Computed values

Crystal	Space group	Functional	Electron effective mass m_n* (density of states) [m_e]	CB effective density of states at 300 K [cm⁻³]	Energy separation between the two lowest conduction bands [eV]	m_h* [m_e]	Effective hole mass for density of states calculations [m_e]	VB effective density of states at 300 K [cm⁻³]
K3Sc2AlSe6	C2/m	r²SCAN+rVV10	2.2	8e+19	0.50	0.77	1.3	3.7e+19